First-principles data

Task: estimate the Boltzmann equation in PET-OMat, on a structure that the potential relaxed and DFT didn't, with La's mass set to 209 result for lanthanum rhodate (LaRhO3) (Pnma, No. 62) (temperature: 300, mass of: La, mass: 209.0).
Answer: κC/(κP + κC) at T = 300 K (MLIP-based phonon BTE, mass substitution on one element) 8 %, four-phonon scattering fraction for heat-carrying phonons at 300 K (BTE, MLIP, one element's mass changed) 9 % and mean free path above which phonons carry half of the heat at 300 K (Boltzmann transport equation, machine-learned potential, altered mass for one element) 18.7 nm

Q: What does Boltzmann equation in PET-MAD, on a structure that the potential relaxed and DFT didn't, with Lu's mass set to 45 give for TlLu2Ga3O9 (P63cm, No. 185) (temperature: 300, mass of: Lu, mass: 45.0)?
A: The κC/(κP + κC) at T = 300 K (MLIP-based phonon BTE, mass substitution on one element) is 7 %, the four-phonon scattering fraction for heat-carrying phonons at 300 K (BTE, MLIP, one element's mass changed) is 3 % and the mean free path above which phonons carry half of the heat at 300 K (Boltzmann transport equation, machine-learned potential, altered mass for one element) is 69.7 nm.